crystal, system, theory, remark, work function of the uncoated surface [eV]
pristine Cu(100), "ordered monolayer of the phosphonic acid C4H11O3P (R-PO(OH)2 → RPO3* + H2, R = butyl), grafting density 4.51 molecules/nm², 2 per simulation cell", optB88-vdW on rev-vdW-DF2 geometries, not checked against measurements; noisy by about 0.05 eV, 4.83
pristine Mo(110), "ordered monolayer of the sulfonic acid C18H38O3S (R-SO3H → RSO3* + ½ H2, R = octadecyl), grafting density 3.58 molecules/nm², 1 per simulation cell", optB88-vdW on rev-vdW-DF2 geometries, not checked against measurements; noisy by about 0.05 eV, 4.85